Ir self-diffusion along the coherent interface of Ir(111) with Ru(0001), surface cell ratio 1:1, misorientation 0°, Ru strain ε1 = 0.5%, ε2 = 0.5% by RPBE (remark: the same calculation in r2SCAN missed its lab check; an idealized interface; metastable, as the host can rebuild around the defect) -> E^f_SIA (Ir) 8.03 eV